DFT results

Within HSE06 hybrid DFT, F on O's site next to Y on Al's site in α-Al2O3 (R-3c) (charge 0, spin 1/2, about C1 symmetry, nucleus: O with 4 Al at 1.87 to 2.07 Å, 2.97 Å from the atom with the most spin) (remark: this charge is never the stable one) is found to have an a_iso(¹⁷O) of -66.0 MHz, a ¹⁷O anisotropic HFCC A_aniso (A∥ = A_iso + 2A_aniso) of -4.59 MHz, an electric quadrupole interaction constant eQV_zz/h of O-17 of 2.18 MHz, a nuclear quadrupole coupling asymmetry η of 0.49, a Voronoi atomic spin population ρ of 0.044 electrons and a s-orbital spin population in the atom's PAW sphere of 0.007 electrons.
The Ca_{Hf}–S_{O} center in monoclinic HfO2 (#14) (charge +1, spin 1/2, on the O site with 3 Hf at a mean 2.08 Å, about C1 symmetry, nucleus: O with 4 Hf at 2.12 to 2.28 Å, 2.82 Å from the atom with the most spin) was studied in r2SCAN on HSE06 geometries (remark: this charge is never the stable one; in a test radical the isotropic part was over 25% off the all-electron value), where its a_iso(¹⁷O) equals -5.18 MHz and its ¹⁷O anisotropic HFCC A_aniso (A∥ = A_iso + 2A_aniso) equals -2.29 MHz.
Within PBEsol on HSE06 geometries, the Al_{Mg}–v_{Mg} center in B1 MgO (charge +1, spin 1, about C2v symmetry, nucleus: O with 5 Mg at 2.14 to 2.23 Å, with the most spin, mean of 2 alike) is found to have an a_iso(¹⁷O) of -11.3 MHz, a ¹⁷O anisotropic HFCC A_aniso (A∥ = A_iso + 2A_aniso) of -35.4 MHz, an electric quadrupole interaction constant eQV_zz/h of O-17 of -8.25 MHz and a Voronoi atomic spin population ρ of 0.485 electrons.
Mo on Zr's site in monoclinic ZrO2 (P21/c) (charge -1, spin 3/2, about C1 symmetry, nucleus: O with 2 Zr at 2.04 to 2.12 Å and 1 Mo at 2.12 Å, 2.12 Å from the atom with the most spin) was studied in PBEsol on HSE06 geometries, where its a_iso(¹⁷O) equals 2.50 MHz, its ¹⁷O anisotropic HFCC A_aniso (A∥ = A_iso + 2A_aniso) equals 1.23 MHz, its electric quadrupole interaction constant eQV_zz/h of O-17 equals -2.05 MHz and its Voronoi atomic spin population ρ equals 0.074 electrons.
Within HSE06 hybrid DFT, Os_{Si} in low quartz (SiO2) (charge +2, spin 1, about C2 symmetry, nucleus: O with 2 Si at 1.59 to 1.64 Å, 3.52 Å from the atom with the most spin, mean of 2 alike) (remark: the ground state is unsure) is found to have an a_iso(¹⁷O) of -0.68 MHz, a ¹⁷O anisotropic HFCC A_aniso (A∥ = A_iso + 2A_aniso) of -0.47 MHz, an electric quadrupole interaction constant eQV_zz/h of O-17 of -5.22 MHz, a nuclear quadrupole coupling asymmetry η of 0.35, a Voronoi atomic spin population ρ of 0.003 electrons and a local p-channel spin population (PAW-sphere projection) of 0.003 electrons.
Within DD-PBE0 on HSE06 geometries, B on Si's site next to N on O's site in HfSiO4 (I41/amd) (charge +3, spin 1/2, about C1 symmetry, nucleus: O with 1 N at 1.17 Å and 2 Hf at 2.43 to 2.59 Å, 1.17 Å from the atom with the most spin) is found to have an a_iso(¹⁷O) of -12.2 MHz, a ¹⁷O anisotropic HFCC A_aniso (A∥ = A_iso + 2A_aniso) of -45.4 MHz, an electric quadrupole interaction constant eQV_zz/h of O-17 of 7.57 MHz and a Voronoi atomic spin population ρ of 0.222 electrons.
Within DD-PBE0 on HSE06 geometries, the Ga_{Hf}–Y_{Hf} center in HfZrO4 (#7) (polar orthorhombic phase, Hf and Zr in alternate (001) planes, charge -1, spin 1/2, about C1 symmetry, nucleus: O with 1 Zr at 2.06 Å, 1 Hf at 2.10 Å and 1 Y at 2.15 Å, 2.92 Å from the atom with the most spin) (remark: a lower, rearranged state exists) is found to have an a_iso(¹⁷O) of -3.73 MHz, a ¹⁷O anisotropic HFCC A_aniso (A∥ = A_iso + 2A_aniso) of -3.86 MHz, an electric quadrupole interaction constant eQV_zz/h of O-17 of 1.42 MHz and a Voronoi atomic spin population ρ of 0.021 electrons.
Within DD-PBE0 on HSE06 geometries, interstitial O next to interstitial O in cubic Y2O3 (Ia-3) (charge -1, spin 1/2, about C1 symmetry, nucleus: O with 4 Y at 2.22 to 2.29 Å, 2.78 Å from the atom with the most spin) (remark: this charge is never the stable one) is found to have an a_iso(¹⁷O) of -5.19 MHz, a ¹⁷O anisotropic HFCC A_aniso (A∥ = A_iso + 2A_aniso) of -4.72 MHz, an electric quadrupole interaction constant eQV_zz/h of O-17 of -0.77 MHz and a Voronoi atomic spin population ρ of 0.026 electrons.